In$_{2}$Ag$_{2}$SiSe$_{6}$ (Cc)
functional: r2SCAN+rVV10
shear modulus: 17 GPa
Young's modulus: 44 GPa